First-principles data

With r²SCAN ΔSCF, we obtain for sulfur incorporated on the oxygen sublattice paired with tin incorporated on the hafnium sublattice (S_O–Sn_Hf) in monoclinic hafnium dioxide (charge 0, on the O site with 3 Hf at 2.04 to 2.14 Å, atom: Sn with 5 O at 2.01 to 2.20 Å and 1 S at 2.31 Å, part of the defect) (remark: such values missed their lab check, which had only other elements) a core-level Sn 3d binding-energy shift (relative to Sn on Hf's site at charge 0) of -0.23 eV, an initial-state part of the Sn 3d shift (relative to Sn on Hf's site at charge 0) of -0.07 eV and a final-state (screening) part of the Sn 3d shift (relative to Sn on Hf's site at charge 0) of -0.16 eV.